Simulation summary

CaMgS2 (space group P3m1) | r2SCAN+rVV10 | lowest hole effective mass in any crystal direction 1.82 m₀ | mh* along the heaviest direction 7.38 m₀ | magnitude of the exchange splitting of the valence band edge 0.00 eV | VB1–VB2 splitting at the VBM 0.00 eV
S2SmTl (space group R-3m) | r2SCAN+rVV10 | lowest hole effective mass in any crystal direction 0.22 m₀ | mh* along the heaviest direction 0.53 m₀ | magnitude of the exchange splitting of the valence band edge 0.00 eV | VB1–VB2 splitting at the VBM 1.16 eV
CaO (space group P63/mmc) | r2SCAN meta-GGA | lowest hole effective mass in any crystal direction 0.50 m₀ | mh* along the heaviest direction 3.56 m₀ | VB1–VB2 splitting at the VBM 0.39 eV
F6GaTl (space group R-3) | r2SCAN+rVV10 | lowest hole effective mass in any crystal direction 3.81 m₀ | mh* along the heaviest direction 4.70 m₀ | magnitude of the exchange splitting of the valence band edge 0.00 eV | VB1–VB2 splitting at the VBM 0.10 eV
rutile ZnF2 (space group P42/mnm) | r2SCAN+rVV10 | lowest hole effective mass in any crystal direction 2.55 m₀ | mh* along the heaviest direction 3.77 m₀ | magnitude of the exchange splitting of the valence band edge 0.00 eV | VB1–VB2 splitting at the VBM 0.40 eV
AlBeCuMgS4 (space group Pc) | r2SCAN meta-GGA | lowest hole effective mass in any crystal direction 2.92 m₀ | mh* along the heaviest direction 7.32 m₀ | VB1–VB2 splitting at the VBM 0.04 eV
orthorhombic GaLiSe2 | r2SCAN+rVV10 | lowest hole effective mass in any crystal direction 0.44 m₀ | mh* along the heaviest direction 2.04 m₀ | magnitude of the exchange splitting of the valence band edge 0.00 eV | VB1–VB2 splitting at the VBM 0.11 eV
Al6Be8GeMg3N16Si (space group P3m1) | r2SCAN meta-GGA | lowest hole effective mass in any crystal direction 1.28 m₀ | hole density-of-states effective mass 4.87 m₀ | VB1–VB2 splitting at the VBM 0.00 eV | minimum splitting between the top two valence bands near the VBM 0.00 eV | magnitude of the exchange splitting of the valence band edge 0.00 eV
orthorhombic S2Si | r2SCAN+rVV10 | lowest hole effective mass in any crystal direction 1.19 m₀ | mh* along the heaviest direction 7.90 m₀ | magnitude of the exchange splitting of the valence band edge 0.00 eV | VB1–VB2 splitting at the VBM 0.98 eV
AlCa2LiMg12Ni4O20 (space group P-1) | r2SCAN+U+rVV10 | lowest hole effective mass in any crystal direction 0.99 m₀ | mh* along the heaviest direction 37.71 m₀ | magnitude of the exchange splitting of the valence band edge 0.03 eV | VB1–VB2 splitting at the VBM 0.20 eV